Calculated properties

When the (110) surface of FePd2Cu (space group P4/mmm) (5.8 Å film) is calculated with EAM (force field), the surface energy is 1.67 J/m2.